| Compound | Case | Functional | Remark | Change in the capacitor's total energy on going from the polar film to this phase [meV per formula unit] |
|---|---|---|---|---|
| a shorted capacitor of tetragonal (P42/nmc) HfO2 (100) between Rh(110) electrodes | 8 cation planes thick, clamped to the polar phase's lattice, pseudocubic indices, fourfold axis in the plane along the polar phase's long axis, fcc Rh strained to fit the film, abrupt single-domain model | PBEsol with a finer k-mesh on r2SCAN+rVV10 geometries | not checked against measurements | 73 |